## CaSm2Ga2O7 [Cc]
DFT (r2SCAN) results
modulus of rigidity (G): 73.9 GPa
Young's modulus: 192 GPa

## Cu2SiSe3 [Imm2]
r2SCAN+rVV10 results
heat of formation: -0.34 eV per atom

## NiGe2O6 [P42/mnm]
HSEsol results
total magnetic moment per atom: 0.00 μ_B/atom

## CoSnGe [F-43m]
DFT (r2SCAN) results
modulus of rigidity (G): 35 GPa
Young's modulus: 97 GPa

## TiTc2 [Cmmm]
DFT (r2SCAN) results
mean atomic volume: 14.6 Å³/atom

## Be12GeSi8B3C9N3 [P63cm]
HSE06 with spin-orbit coupling results
computed energy band gap: 1.46 eV

## Pb3O2(OH)2 [R3c]
hybrid DFT (HSE06) results
computed energy band gap: 2.96 eV

## LaB3N [I4/mmm]
DFT (r2SCAN) results
bulk modulus K: 150 GPa

## SrSc8Mg23 [P4/mmm]
DFT (r2SCAN) results
mean atomic volume: 23.4 Å³/atom

## potassium metaaluminate [R-3m]
DFT (r2SCAN) results
density: 3.65 g/cc
energy above the lowest-energy combination of other phases: 212 meV/atom
energy of cohesion: 5.13 eV per atom

## ordered Ba0.5Ca0.5O2 [P4/mbm]
DFT (r2SCAN) results
heat of formation: -2.04 eV per atom

## Li2TaVO6 [R3], (11-20) surface
r2SCAN+rVV10 results
remark: about 0.4 eV less on a face of like energy; a learned potential puts a cut that couldn't be used 0.21 J/m² lower
ionisation energy I at the semilocal level: 8.12 eV
EA (semi-local DFT): 5.34 eV

## Ta2CuAl3 [P63/mmc]
DFT (r2SCAN) results
average energy of a set of vacancies: 2.48 eV

## Ti24TaN26 [P3m1]
DFT (r2SCAN) results
heat of formation: -1.86 eV per atom

## BaV10O17 [C2/c]
r2SCAN+U results
remark: the magnetic order is undecided
largest atom-resolved magnetic moment: 1.48 μ_B
magnetic polarization J: 0.38 T
energy advantage of parallel spin alignment over the best alternative arrangement: -19 meV per magnetic atom

## Hf3GeN2 [P63/mmc], (10-10) surface
DFT (r2SCAN) results
surface energy γ: 1.69 J m-2